Simulation summary

DFT-PBE predicts that the PbMgO₂ (100) surface [P4/nmm, No. 129] (9.6 Å thick film) has an EA of 3.53 eV.
DFT-PBEsol gives a 2D sheet of GeP an EA of 4.15 eV.
DFT-PBEsol gives the Sn₂SiGe₃ (010) surface [Cm, No. 8] (4.2-Å-thick slab passivated with hydrogen) an EA of 3.17 eV.
HSEsol gives a 2D sheet of BiSbSe₃ (remark: doubtful) an EA of 5.16 eV.